formula  space group  case  functional  result
Hg2Ti4N3  P-3m1  -  r²SCAN  density 9.16 g/cc; signed distance to the hull of all other phases (positive above) 44 meV/atom; E_coh per atom 5.12 eV/atom; DOS at the Fermi level 0.53 per eV per atom
Zr2TlC  P63/mmc  -  r²SCAN  net magnetization 0.00 Bohr magnetons per atom
vanadium nickel boride VNiB₃  I4₁/amd, No. 141  (116) face, treated as non-magnetic  r²SCAN  surface energy per unit area 2.06 J/m2
Zn₁₅SiSe₆S₁₀  R3m, No. 160  neutral vacant Zn site  r2SCAN+rVV10  change in total supercell magnetisation on introducing a vacancy 0.00 Bohr magnetons
indium tantalum oxide InTaO₂  P6₃/mmc, No. 194  -  r2SCAN+rVV10  K0 125 GPa
potassium niobium oxide KNbO₂  R-3m, No. 166  -  HSE06  computed energy gap 0.00 eV
BiSb3Te6  R3m  -  r2SCAN+D4  net magnetization 0.00 Bohr magnetons per atom
HgCd₂Te₂Se  Cmc2₁, No. 36  -  derived from HSE06, and from the study of doping limits (r2SCAN+rVV10, against HSE06's band edges)  energy difference between the n-type and p-type doping limits 1.54 eV
barium manganese oxide Ba₂MnO₃  C2/c, No. 15  -  r2SCAN+U (on a learned potential's structures, which DFT didn't relax again where its forces were small, with any size correction from that potential's own relaxations)  interstitial Cu migration barrier along the lowest-energy path 1.12 eV
Ba4Mn4VO3(PO4)(P2O7)3  P1  -  r2SCAN+U  computed energy gap 2.67 eV
Mg3ZrSn4I18  P3  -  HSE06  computed energy gap 2.15 eV
Ca2Ge  P-62m  -  HSE06  computed direct gap Eg^dir 0.33 eV; computed band gap with SOC 0.33 eV